## α-cristobalite SiO2(101) with OSiMe3 and OH coverages of 2.4 and 2.4 nm⁻², surface C atom (bonded to 3 H, and to B of the adsorbate; 1.1 Å below the adsorbate-free surface's top heavy atom) beside reacted BCl3 (split into CH3BCl2 (with CH3 from the slab, with no bond to the surface) and Cl (on Si)), surface concentration Γ = 0.61 nm⁻²
r²SCAN on r²SCAN+rVV10 geometries results
remark: one of several forms of this termination; other products may be lower
net Bader charge of the carbon atom in the ground state: -0.75 e
Bader atomic charge q(C) in the core-hole final state, hole charge counted: -1.45 e

## the reaction NiCl2* + SiH3* → NiCl* + SiH3Cl* on Si-terminated NiSi2(111)
rev-vdW-DF2 results
remark: the saddle is only one stage's, and another may be higher; DFT didn't follow the whole path
length of the breaking Ni-Cl bond in the transition state: 2.23 Å
TS Cl···Si distance (bond formation): 2.42 Å
rigid-slab imaginary frequency at the first-order saddle point, given as a positive number: 162 cm-1
net Bader charge of the adsorbate at the transition state: -0.71 e
zero-point energy contribution to the forward activation barrier: 0.01 eV

## polar Pca2₁ ZrO2 containing Gd on 6.25% of cation sites together with compensating O-site vacancies on 1.56% of O sites, +1% biaxial strain relative to the polar phase's (111) plane, lowest-energy orientation for this phase, one Zr30Gd2O63 SQS cell
HSE06 on r²SCAN+rVV10 geometries results
remark: not checked against measurements
ΔE vs. polar Pca21 film: 0.0 meV per formula unit

## Σ19 (331)[1-10] symmetric tilt grain boundary in CsCl-type RhAl
r2SCAN results
minimum Al-Al distance: 2.69 Å
minimum Al–Rh separation: 2.35 Å
minimum Rh-Rh distance: 2.75 Å

## gas-phase reaction SiMe3(OEt) → SiMe2(OEt) + Me
r²SCAN-D4//PBE0-D3(BJ) results
DH_298 (bond dissociation enthalpy): 359.8 kJ/mol

## Ru(0001), with a quarter layer of O in hcp hollows (2×2), Ru atom (bonded to 10 C) of intact adsorbed RuCp2, coverage 0.99 per nm²
RPBE ΔSCF on r²SCAN+rVV10 geometries results
remark: not checked against measurements; less sure for a transition metal in a compound
core-level Ru 3d5/2 binding-energy shift (relative to Ru bonded to 10 C in gaseous RuCp2, after adding the adsorbate-free surface's work function): -0.43 eV

## superlattice of alternating rutile TiO2 and GeO2 layers in the (100) orientation, alternating layers 3 and 3 cation planes thick, mechanically free
HSE06 on r²SCAN+rVV10 geometries results
remark: not checked against measurements
formation energy from 0.5 rutile TiO2 and 0.5 rutile GeO2: 17.9 meV per formula unit

## amorphous 1:1:2 indium-gallium-zinc oxide, O atom (bonded to 1 In and 3 Zn at 1.91 to 2.25 Å), defect-free quenched configuration #6
HSE06 on r²SCAN geometries results
remark: such values missed their lab check; a learned potential made the glass
C_Q(¹⁷O): 2.90 MHz

## the coincidence interface of Al(111) with Ti(0001), matched at 13:12 surface cells, rotated by 16.1°, Ti strained by 0.2% and 0.2%
r2SCAN results
remark: this method missed its lab check; an idealized interface; a lower structure may exist; the misfit has moved into the conductor
work of adhesion, Wad: 3.13 J m⁻²
W_sep, each face keeping its interfacial atoms: 3.62 J m⁻²

## pristine Pt(111), inhibitor layer of butanal (bound by butanal → C4H7O* + ½ H2), lateral cell area: 1.67 nm²
r²SCAN+rVV10 results
remark: this method missed its lab check on layers' densities and losses
ΔE_rxn per added molecule, 4.2 → 4.8 nm⁻²: -1.19 eV
ΔE_rxn per added molecule, 4.8 → 5.4 nm⁻²: -0.71 eV
ΔE_rxn per added molecule, 5.4 → 6 nm⁻²: -0.29 eV

## the bcc Mo(110) / 7 atomic planes of bcc Ta(110) / bcc Mo(110) junction, listed from the bottom up, strained by up to 3.1%, close-packed rows parallel
r2SCAN results
remark: an idealized interface
out-of-plane separation Δz between adjacent Ta and upper Mo layers: 2.27 Å
minimum Ta–Mo distance between the Ta and the top Mo: 2.77 Å

## sapphire (alumina), Br_O
HSE06 results
remark: this charge state isn't settled
Br–O nearest-neighbour bond length for charge +3: 1.80 Å
Br off-site displacement, q = +3: 0.75 Å
Br–Al nearest-neighbour bond length for charge +1: 2.19 Å
Br off-site displacement, q = +1: 0.18 Å
Br–Al nearest-neighbour bond length for charge -1: 2.20 Å
Br off-site displacement, q = -1: 0.21 Å

## 4H-silicon carbide, O_i-C_i pair, 4H polytype, charge -1, spin 1/2, about Cs symmetry, nucleus: C with 1 C at 1.41 Å, 1 O at 1.42 Å and 2 Si at 1.83 to 1.84 Å, part of the defect, 1.41 Å from the atom with the most spin
PBEsol on HSE06 geometries results
isotropic HFCC for ¹³C: -7.97 MHz
¹³C anisotropic hyperfine parameter b (A∥ = a + 2b): 9.49 MHz
spin density integrated over the atom's Voronoi cell: 0.078 electrons

## CHC(O)CHC(C)O adsorbate on Rh(211)
rev-vdW-DF2 results
remark: this method missed its lab check
formation energy w.r.t. CH4(g) + H2O(g) + H2(g): 5.80 eV

## interstitial hydrogen in low-density amorphous InGaZnO4 (5.24 g/cm³), sample-averaged
HSE06 (relaxed in HSE06) results
remark: a learned potential made the glass; the activation energy is too high, to judge by measurements
macroscopic migration barrier, highest saddle on the easiest long-range path minus deepest-site energy, q = +1: 1.34 eV

## gaseous OsF5, name: osmium pentafluoride
binary-encounter-Bethe (BEB) theory on Hartree-Fock orbitals with an ωB97M-V threshold results
remark: not checked against measurements; Hartree-Fock's electronic state may differ from DFT's
electron-impact TICS at 200 eV: 7.71 Å²
electron-impact TICS at 500 eV: 5.26 Å²
electron-impact TICS at 1000 eV: 3.40 Å²

## β-ZrF4(100) slab with one ZrF4 unit added, reaction Zr* + 4 F* + H(Me2amd)(g) → ZrF3(Me2amd)(g) + HF(g) (Me2amd = N,N'-dimethylacetamidinate) at the added Zr atom (originally bonded to 6 F), lateral cell area of 1.54 nm²
r²SCAN+rVV10 results
remark: this method missed its lab check on which materials etch
energy of the overall reaction per atom removed: 2.33 eV

## HfO2 in the orthorhombic Pbcn structure with 3.12% Te substitution on the cation sublattice, zero stress, one Hf31TeO64 special quasirandom structure (SQS)
r2SCAN results
remark: not checked against measurements
calculated electronic band gap (counting any defect levels): 3.86 eV

## polar orthorhombic (Pca21) Hf0.5Zr0.5O2 with La on 6.25% of the cation sites and compensating vacancies on 1.56% of the O sites, (001) film at -3% biaxial strain, one quasi-random Hf15Zr15La2O63 cell, uniform polarization reversal with the polar and spacer layers swapping roles
HSE06 on r²SCAN+rVV10 geometries results
remark: not checked against measurements
switching barrier Eb: 60.9 meV per formula unit

## inverse spinel SnZn₂O₄ (P4₁22), boron-for-zinc substitution, on the 4a site with 6 O neighbours at a mean 2.13 Å, with the pure elements as reservoirs
HSE06 results
remark: not checked against measurements
midgap formation energy: -1.72 eV
equilibrium charge state for a mid-gap Fermi level: 1 e
formation energy in the +1 charge state with the Fermi level at the valence band maximum: -3.39 eV

## SrTiO3 (perovskite, 8 f.u. cell, 6 Ca in place of Sr), single SQS cell, stress σ = 0, SG P42mc, pseudocubic setting with a ≤ b ≤ c
LDA results
remark: not checked against measurements
a-axis lattice constant: 3.783 Å
lattice parameter b: 3.783 Å
cell parameter along the c axis: 3.828 Å
cell volume divided by the number of formula units: 54.77 Å^3

## N loss from adsorbed NH2N to give NH2* and N* on β-Mo2N(001) with Mo/N termination
optB88-vdW//rev-vdW-DF2 results
remark: the same calculation in rev-vdW-DF2 missed its lab check
activation energy from the adsorbed reactant: 0.21 eV

## CHCCHCHCHC* → CHCCH* + CHCHC* step on the Si-terminated IrSi(011) surface, indexed with b < a < c
rev-vdW-DF2 results
r‡(C–C), breaking bond: 2.41 Å
rigid-slab imaginary frequency at the first-order saddle point, given as a positive number: 325 cm-1
net Bader charge of the adsorbate at the transition state: -1.72 e
zero-point energy contribution to the forward activation barrier: -0.13 eV

## the reaction Al(C2H5)2* + Ta(CH3)3Cl2* → Al(C2H5)2Cl* + Ta(CH3)3Cl* on Al-terminated Al3Ta(110)
harmonic transition-state theory on RPBE//rev-vdW-DF2 results
remark: an adsorbed state has a lower form, perhaps behind a barrier; a lower minimum lies just before the saddle
200 °C forward rate constant per site at unit coverages, log10(k/s⁻¹): 7.3
300 °C forward rate constant per site at unit coverages, log10(k/s⁻¹): 7.6
400 °C forward rate constant per site at unit coverages, log10(k/s⁻¹): 7.8

## hydroxylated MgO(111) whose bridging OH density is 13.1 nm⁻², reaction O-H* + Hf(NMe2)4 → O-Hf(NMe2)3* + HNMe2 (first ligand exchange), 0.91 nm² slab cell
r²SCAN+rVV10 results
remark: crowded by its periodic images
transition-state Bader charge of the reacting Hf atom: 2.51 e
transition-state Bader charge of the reacting N atom: -1.20 e

## gas-phase reaction Ru(allyl)2(CO)2 + NH3 → Ru(allyl)(NH2)(CO)2 + propene
ωB97M(2)//PBE0-D3(BJ) results
remark: not checked against measurements; the saddle lies below the separated products; the barrier from the reactants' complex may be much higher
one-step barrier height in enthalpy at 298 K with respect to the free reactants: 77.5 kJ/mol

## cubic cobalt aluminide (#221), S_i, in equilibrium with S2 at 1 bar, compound phases excluded
PBEsol on rescaled r²SCAN geometries results
remark: not checked against measurements; run without spin, though r2SCAN would give the crystal moments; the small cell strains the interstitial, raising its energy
log10 of the sulfur solubility (atoms per host atom) at 100 °C: -63.5
log10 of the sulfur solubility (atoms per host atom) at 400 °C: -37.2
log10 of the sulfur solubility (atoms per host atom) at 800 °C: -25.0

## pristine Mo(110), reaction PhPO3H2 → C6H6O3P* + H* (by O-H scission; PhPO3H2 = phenylphosphonic acid), surface cell area 1.12 nm², p = 10 Pa
transition-state theory on rev-vdW-DF2//r²SCAN+rVV10 results
remark: this method missed its lab check on sticking probabilities
lg(k_rev/s⁻¹), T = 250 °C: -4.3
log10 of the reactive uptake coefficient at 250 °C: 0.0

## an isolated pair of neutral Ni and Ta atoms, lowest electronic state found, relative to the separate atoms
scalar-relativistic r²SCAN results
remark: not checked against measurements
pair interaction energy at an interatomic distance of 0.35 Å: 7308.4 eV
pair interaction energy at an interatomic distance of 0.4 Å: 4916.8 eV
pair interaction energy at an interatomic distance of 0.45 Å: 3418.3 eV
pair interaction energy at an interatomic distance of 0.5 Å: 2443.5 eV
pair interaction energy at an interatomic distance of 0.6 Å: 1305.5 eV
pair interaction energy at an interatomic distance of 0.7 Å: 705.1 eV

## hydroxylated m-HfO2(-111) surface (OH coverage: 2.3 nm⁻² terminal, 2.3 nm⁻² bridging), band of the bend of OH bonded to two Hf (mixed with the antisymmetric Hf-O stretch of O bonded to three Hf; the 3rd highest in wavenumber of 5 such; one mode per cell) at the reacting site after the step O-HfCl3* + H2O → O-HfCl2(OH)* + HCl (earlier: HfCl4 binds at O-H and loses Cl as HCl), lateral cell size 1.3 nm²
r²SCAN+rVV10 results
remark: the product may have lower forms
relative contribution of the named vibration to the band: 69 %

## AbC/AcB structure of antiparallel (AP) bilayer ZrSe2, P = 2 GPa along the layer normal, ABC notation starting at the bottom, uppercase for anion sites
rev-vdW-DF2 results
remark: not checked against measurements
VBM relative to the vacuum level above: -5.656 eV
E_CBM w.r.t. the vacuum above the top surface: -5.321 eV

## extra H atom at an interstitial site near the amorphous SiO2/amorphous InGaZnO4 interface, 4.1 Å from interface 2 in a-SiO2, bonded to 1 O for q = +1 and to 1 Si for q = -1, EF at the VBM of a-InGaZnO4, relative to H2 molecules
HSE06 results
remark: one site in one model; not converged with the cell's size; not checked against measurements
formation energy for a defect charge of -1: 4.72 eV